Computed values

tetragonal BaWO4; DFT-HSE06; energy of formation: -2.7 eV/atom; vs expt.: formation enthalpy = -1703 kJ/mol (298 K)